Simulation summary

Formula & Symmetry & Theory & Remark & Result \\
\hline
Ca$_2$SnO$_4$ (101) covered by Si (110), coincidence cell 2 & - & r²SCAN+rVV10 with HSE06 band edges & - & valence offset (film less substrate) 2.62 eV; conduction offset (film less substrate) -0.735 eV \\
Fm-3m Al(110) on Fm-3m NaI(110), fit 3 & - & r²SCAN+rVV10 & - & shortest distance across 2.98 Å; interface dipole 0.594 eV \\
Be2 F8 Hf1 & I4$_1$/acd & r²SCAN & - & shear modulus 39 GPa; Young's modulus 96 GPa \\
MoSi$_2$ (001)/Nb$_4$AlC$_3$ (0001) interface & - & r²SCAN+rVV10 & - & work of separation 4.47 J/m²; shortest distance across 2.43 Å; contact potential 0.0133 eV \\
Ag$_5$SbS$_4$ (110) covered by Sb$_2$TeSe$_2$ (0001) & - & r²SCAN+rVV10 with HSE06 band edges & - & valence offset (film less substrate) 0.886 eV; conduction offset (film less substrate) -0.0901 eV \\
LaTaO$_4$/GaN & - & r²SCAN & a learned potential made the glass & insulator density 6.99 g/cm³; insulator's optical permittivity 4.05 \\
Sr0.5Pb0.5Sn0.75Ti0.25O3/K0.5Ag0.5NbO3 on SrSnO3(001) & - & a dielectric-dependent hybrid+SOC & - & hole barrier from the first layer into the second 0.298 eV; calculated first layer's gap 3.97 eV; calculated second layer's gap 2.70 eV \\
bilayer with HfSe$_2$ on top of PtSeTe & - & HSE06 with r²SCAN's spin-orbit shift & unreliable, as it has next to no gap & calculated lower sheet's gap 1.13 eV; calculated upper sheet's gap 1.13 eV \\
Pt (111)/Mo$_3$Te$_4$ (10$\bar{1}$1) interface & - & r²SCAN+rVV10 & - & work of separation 1.81 J/m²; shortest distance across 2.51 Å; contact potential 0.784 eV \\
TiN (100)/BaO$_2$ (001) interface & - & r²SCAN+rVV10 & this method failed a lab check: work of separation & work of separation 1.21 J/m² \\
SrF$_2$ (110)/SrP (10$\bar{1}$0) interface & - & r²SCAN+rVV10 & - & work of separation 0.837 J/m²; shortest distance across 2.40 Å; interface dipole -1.74 eV \\
Rb$_2$PtS$_2$ (013) covered by monoclinic HfO$_2$ (11$\bar{1}$) & - & r²SCAN+rVV10 with HSE06 band edges & - & valence offset (film less substrate) -2.58 eV; conduction offset (film less substrate) 0.670 eV \\
P-3m1 La2O3(0001) on R-3m YOF(0001) & - & r²SCAN+rVV10 & - & work of separation 1.32 J/m²; shortest distance across 2.43 Å; interface dipole -1.06 eV \\
Fd-3m TiW(100) [bcc (100)] on F-43m BAs(110) & - & r²SCAN+rVV10 with HSE06 band edges & this method failed a lab check: a barrier's change between two metals on one substrate & electron barrier 1.46 eV; hole barrier 0.291 eV \\
In1 Mg2 N1 S4 Zn2(0001) slab & P3m1 & r²SCAN & - & surface energy 1.4 J/m² \\
NiAl (110)/SrHfO$_3$ (001) stack & - & r²SCAN+rVV10 with HSE06 band edges & this method failed a lab check: a barrier's change between two metals on one substrate & electron barrier 1.77 eV; hole barrier 3.97 eV \\
Ge2 O7 Tl2(013) slab & Imma & r²SCAN & may be polar & surface energy 1.1 J/m² \\
Ca (111)/MgAu (111) interface & - & r²SCAN+rVV10 & - & work of separation 2.14 J/m²; shortest distance across 2.79 Å; contact potential -1.30 eV \\
Os on amorphous SiO2 & - & r²SCAN & a learned potential made the glass & effective work function 4.63 eV; work function of the parted electrode 4.88 eV; unrelaxed work of separation 0.845 J/m² \\
Ti$_3$AlN (100)/tetragonal BaTiO$_3$ (100) interface & - & r²SCAN+rVV10 & this method failed a lab check: work of separation & work of separation 3.75 J/m² \\
Ti5Si3 on GaAs(110) & - & r²SCAN with HSE06 band edges & this method failed a lab check: a barrier's change between two contacts on one III–V crystal; this method failed a lab check: a barrier's change between two nitrides or other such compounds on Si or Ge & electron barrier 0.384 eV; hole barrier 0.841 eV \\
Zn0.0625Cd0.9375Te/Zn0.25Mg0.75Te on Zn0.375Cd0.625Te(001) & - & HSE06+SOC & - & electron barrier from the first layer into the second 0.758 eV; hole barrier from the first layer into the second 0.593 eV; calculated first layer's gap 1.27 eV; calculated second layer's gap 2.62 eV \\
KF (100)/AgTcO$_4$ (001) interface & - & r²SCAN+rVV10 & - & work of separation 0.440 J/m²; shortest distance across 2.43 Å; interface dipole -1.91 eV \\
junction between ZnTe and ZnTe0.75S0.25 on a (001) ZnTe0.75S0.25 substrate & - & HSE06+SOC & - & electron barrier from the first layer into the second -0.476 eV; hole barrier from the first layer into the second 0.274 eV; calculated first layer's gap 2.02 eV; calculated second layer's gap 1.82 eV \\